Calculated properties

Calculations on the (11-20) surface plane of rhombohedral chromium aluminum carbide (Cr2AlC) [R-3m] (5.6-Å-thick slab) with PBEsol+DMFT yield a computed band gap of 0.00 eV. As measured, bulk Cr2AlC (MAX phase, P63/mmc) has a band gap of 0 eV (a metal, no gap).